Computed values

With r2SCAN+rVV10, we obtain for a Ni atom (bonded to 8 C) of intact adsorbed NiCp2 on clean NiSi(010) (Pnma setting, b the shortest axis) (coverage 0.89 per nm²) (remark: the thin slab distorts; the surface is metastable, as it has a lower form; partly dissociated, with a bond stretched by over 18%) a smallest bond length d(Ni–C) of 1.90 angstrom, a Ni-C bond length (max) of 2.15 angstrom and a z − z(top heavy atom of the adsorbate-free surface) of 4.1 angstrom.